DFT results

We ran r²SCAN on oxygen vacancy with 2 incorporated hydrogen atoms near the interface of amorphous HfO₂ on amorphous In₂O₃ (0.6 Å into the a-In₂O₃ from interface 1) (remark: one site in one model; a metastable level in HSE06; the glass itself may hold the carrier; the passivant doesn't stay bonded at the defect; the same calculation in HSE06 missed its lab check) and found that its (+3/+2) charge transition level above the a-In₂O₃ VBM is 0.53 eV.